DFT results

At the harmonic transition-state theory on r2SCAN+rVV10//rev-vdW-DF2 level, the reaction H2O2* → 2 OH* on Rh(111) precovered with 1.3 hfac per nm² (1.57 nm² cell, hfac: hexafluoroacetylacetonate) (remark: the same calculation in rev-vdW-DF2 missed its lab check on clean surfaces' barriers; any barrier to entering the layer is left out; the saddle is mainly another motion than the bond's breaking; the slab's lower magnetic state isn't used) shows a log10(reaction probability per collision from the gas) at 300 °C, site blocking by the layer ignored of 0.0.
According to harmonic transition-state theory on optB88-vdW//rev-vdW-DF2, the reaction Ru(CH2CHCHCH2)(PhEt)* → Ru(PhEt)* + CH2CHCHCH2* on Ru(10-15) precovered with 1.2 PhEt per nm² (1.69 nm² cell, PhEt: ethylbenzene) (remark: the same calculation in rev-vdW-DF2 missed its lab check on clean surfaces' barriers; the barrier may be too high, as the path starts above the reactants' lowest state; the saddle has no imaginary mode on a rigid slab; may be too fast, as any rise to the separated fragments isn't counted) has a log10(reaction probability per collision from the gas) at 300 °C, site blocking by the layer ignored of 0.0.
According to harmonic transition-state theory on optB88-vdW//rev-vdW-DF2, the reaction Co(iPr-dad)2* → Co(CH3CH(CH3)NCHCNCH(CH3)CH3)(iPr-dad)* + H* on Co/Si-terminated CoSi(100) precovered with 3.8 I per nm² (1.56 nm² cell, iPr-dad: 1,4-diisopropyl-1,4-diazabutadiene) (remark: the same calculation in rev-vdW-DF2 missed its lab check on clean surfaces' barriers; the search may have missed a lower arrangement of the layer; any barrier to entering the layer is left out; may be too fast, as any rise to the separated fragments isn't counted) has a log10(reaction probability per collision from the gas) at 300 °C, site blocking by the layer ignored of 0.0.
At the harmonic transition-state theory on r2SCAN+rVV10//rev-vdW-DF2 level, the reaction Al(CH3)3* → Al(CH3)2* + CH3* on Al-terminated RuAl(100) precovered with 2.5 (EtCp) per nm² (1.61 nm² cell) (remark: the same calculation in rev-vdW-DF2 missed its lab check on clean surfaces' barriers; the barrier may be far too high, as the path may not begin at the reactant's lowest pose; the saddle has no imaginary mode on a rigid slab; the layer rearranges into a higher form than its reference, and a lower one may exist; the search may have missed a lower arrangement of the layer; any barrier to entering the layer is left out) shows a log10(reaction probability per collision from the gas) at 300 °C, site blocking by the layer ignored of -8.1.
According to harmonic transition-state theory on optB88-vdW//rev-vdW-DF2, the reaction SiH3Cl* → SiH3* + Cl* on Si-terminated CoSi2(111) precovered with 9.9 Cl per nm² (1.12 nm² cell) (remark: the same calculation in rev-vdW-DF2 missed its lab check on clean surfaces' barriers; the layer has a lower arrangement that the search missed; the saddle has no imaginary mode on a rigid slab; the layer rearranges into a higher form than its reference, and a lower one may exist; may include a further rebuilding of the surface; DFT didn't follow the whole path) has a log10(reaction probability per collision from the gas) at 300 °C, site blocking by the layer ignored of -38.0.
At the harmonic transition-state theory on RPBE//rev-vdW-DF2 level, the reaction Pt(CH3)3(Cp)* → Pt(CH3)3* + (Cp)* on Si-terminated PtSi(011) (axes b < a < c) precovered with 5.7 Cl per nm² (1.58 nm² cell) (remark: the surface itself rearranges; the layer rearranges into a higher form than its reference, and a lower one may exist; DFT didn't follow the whole path; may be too fast, as any rise to the separated fragments isn't counted) shows a log10(reaction probability per collision from the gas) at 300 °C, site blocking by the layer ignored of -26.3.
At the harmonic transition-state theory on optB88-vdW//rev-vdW-DF2 level, the elementary step TaF5* → TaF4* + F* on the Si termination of TaSi2(10-12) at 17.7 nm⁻² Ta precoverage (1.53 nm² cell) (remark: the same calculation in rev-vdW-DF2 missed its lab check on clean surfaces' barriers; the layer has a lower arrangement that the search missed; the surface itself rearranges; a lower path, on which other bonds change too, may exist; may be too fast, as any rise to the separated fragments isn't counted) shows a log10 of the reaction probability per incident gas molecule at 300 °C of 0.0.
According to harmonic transition-state theory on rev-vdW-DF2, NH3(ads) → NH2(ads) + H(ads) on acetylacetonate-covered Mo(321) (1.8 ligands/nm²) (1.67 nm² cell, acac: acetylacetonate) (remark: this method missed its lab check on clean surfaces' barriers; the layer has a lower arrangement that the search missed; any barrier to entering the layer is left out) has a log10(reaction probability per collision from the gas) at 300 °C, site blocking by the layer ignored of 0.0.
At the harmonic transition-state theory on r2SCAN+rVV10//rev-vdW-DF2 level, the surface reaction IrF6_ads → IrF5_ads + F_ads on Ir(111) with 21.3 × 10¹⁴ cm⁻² of preadsorbed B (1.03 nm² cell) (remark: the same calculation in rev-vdW-DF2 missed its lab check on clean surfaces' barriers; the surface itself rearranges; the search may have missed a lower arrangement of the layer; may be too fast, as any rise to the separated fragments isn't counted) shows a log10 of the reaction probability per incident gas molecule at 300 °C of 0.0.
At the harmonic transition-state theory on RPBE//rev-vdW-DF2 level, the reaction SiCl4* → SiCl3* + Cl* on Si-terminated tetragonal MoSi2(112) precovered with 14.5 F per nm² (1.24 nm² cell) (remark: the layer has a lower arrangement that the search missed; the saddle has no imaginary mode on a rigid slab; the surface itself rearranges; may include a further rebuilding of the surface; the saddle is mainly another motion than the bond's breaking; may be too fast, as any rise to the separated fragments isn't counted) shows a log10(reaction probability per collision from the gas) at 300 °C, site blocking by the layer ignored of -43.5.
At the harmonic transition-state theory on RPBE//rev-vdW-DF2 level, the reaction Ti(CH3)Cl3* → TiCl3* + CH3* on Al-terminated γ-TiAl(110) precovered with 17.5 Al per nm² (1.37 nm² cell) (remark: the path may rise further; only an estimate, as no saddle converged; may be too fast, as any rise to the separated fragments isn't counted) shows a log10 of the reaction probability per incident gas molecule at 300 °C of -7.1.
According to harmonic transition-state theory on r2SCAN+rVV10//rev-vdW-DF2, the reaction RuO4* → RuO3* + O* on Ru/Si-terminated CsCl-type RuSi(110) precovered with 12.3 O per nm² (0.97 nm² cell) (remark: the same calculation in rev-vdW-DF2 missed its lab check on clean surfaces' barriers; the layer has a lower arrangement that the search missed; the barrier may be too high, as the path starts above the reactants' lowest state; the surface itself rearranges; the layer rearranges into a higher form than its reference, and a lower one may exist; the search may have missed a lower arrangement of the layer; may include a further rebuilding of the surface; any barrier to entering the layer is left out; an earlier saddle may be higher; may be too fast, as any rise to the separated fragments isn't counted) has a log10(reaction probability per collision from the gas) at 300 °C, site blocking by the layer ignored of 0.0.
At the harmonic transition-state theory on RPBE//rev-vdW-DF2 level, the cleavage of one H atom from adsorbed SiH3I to form SiH2I* and H* on the Sc/Si termination of ScSi(010) (axes chosen so that c < a < b) (remark: the path may rise further; the barrier may be far too high, as the path may not begin at the reactant's lowest pose; it probably has a faster way to split; only an estimate, as no saddle converged) shows a log10 of the reaction probability per incident gas molecule at 300 °C of -2.7.
According to harmonic transition-state theory on RPBE//rev-vdW-DF2, the dissociation of adsorbed AlH(CH3)2 into adsorbed AlH(CH3) and CH3 on the Al/Ni-terminated NiAl(110) surface bearing 2.4 cyclopentadienyl (Cp) per nm² (1.64 nm² cell) (remark: the search may have missed a lower arrangement of the layer; any barrier to entering the layer is left out) has a log10(reaction probability per collision from the gas) at 300 °C, site blocking by the layer ignored of -6.8.
According to harmonic transition-state theory on RPBE//rev-vdW-DF2, Si2H6* → SiH3SiH2* + H* on tetragonal WSi2(112), Si-terminated, 9.6 CO nm⁻² precoverage (1.24 nm² cell) (remark: the layer has a lower arrangement that the search missed; the surface itself rearranges; counts from the reactant's rearranged layer; the search may have missed a lower arrangement of the layer; may include a further rebuilding of the surface; the layer is metastable) has a log10(reaction probability per collision from the gas) at 300 °C, site blocking by the layer ignored of -21.4.
At the harmonic transition-state theory on optB88-vdW//rev-vdW-DF2 level, Al(C2H5)3* → Al(C2H5)2* + C2H5* on the Al/Co-terminated CoAl(110) surface with 14.3 preadsorbed Al atoms/nm² (0.91 nm² cell) (remark: the same calculation in rev-vdW-DF2 missed its lab check on clean surfaces' barriers; the saddle has no imaginary mode on a rigid slab; may be too fast, as any rise to the separated fragments isn't counted) shows a log10 of the reaction probability per incident gas molecule at 300 °C of 0.0.
At the harmonic transition-state theory on optB88-vdW//rev-vdW-DF2 level, the surface reaction SiH3Cl* → SiH3* + Cl* on the silicon-terminated (111) face of C54-phase TiSi2 at an initial CH3CH(CH3)O coverage of 4.4 per nm² (1.36 nm² cell) (remark: the same calculation in rev-vdW-DF2 missed its lab check on clean surfaces' barriers; the layer has a lower arrangement that the search missed; the saddle has no imaginary mode on a rigid slab; the surface itself rearranges; counts from the reactant's rearranged layer; the top may be too high, as its layer is in a higher form than the reactant's; the search may have missed a lower arrangement of the layer; further bonds break past the saddle) shows a log10(reaction probability per collision from the gas) at 300 °C, site blocking by the layer ignored of -10.6.
According to harmonic transition-state theory on RPBE//rev-vdW-DF2, the reaction AlCl3* → AlCl2* + Cl* on Al/Sc-terminated Al3Sc(111) precovered with 4.3 N(CH3)2 per nm² (1.16 nm² cell) (remark: the saddle has no imaginary mode on a rigid slab; the surface itself rearranges; may be too fast, as any rise to the separated fragments isn't counted) has a log10(reaction probability per collision from the gas) at 300 °C, site blocking by the layer ignored of -13.8.
According to harmonic transition-state theory on r2SCAN+rVV10//rev-vdW-DF2, the reaction HBr* → Br* + H* on Al-terminated Al3Ta(110) precovered with 7.2 Br per nm² (1.4 nm² cell) (remark: the same calculation in rev-vdW-DF2 missed its lab check on clean surfaces' barriers; the layer has a lower arrangement that the search missed; the surface itself rearranges; may include a further rebuilding of the surface; any barrier to entering the layer is left out; the saddle is mainly another motion than the bond's breaking) has a log10(reaction probability per collision from the gas) at 300 °C, site blocking by the layer ignored of -3.0.
According to harmonic transition-state theory on r2SCAN+rVV10//rev-vdW-DF2, the elementary step H2O* → OH* + H* on the Si-precovered (15.3 per nm²) Si-terminated IrSi(011) surface, axes b < a < c (1.57 nm² cell) (remark: the same calculation in rev-vdW-DF2 missed its lab check on clean surfaces' barriers; the layer is metastable) has a log10 of the reaction probability per incident gas molecule at 300 °C of 0.0.